{"compound": "lanthanum gold sulfide (LaAuS2)", "space_group": "C2/m", "method": "r²SCAN+rVV10", "elastic constant (C11) [GPa]": 71.1, "elastic constant (C12) [GPa]": 41.8, "elastic constant (C13) [GPa]": 40.7, "elastic constant (C22) [GPa]": 78.9, "elastic constant (C23) [GPa]": 52.8, "elastic constant (C33) [GPa]": 88.9}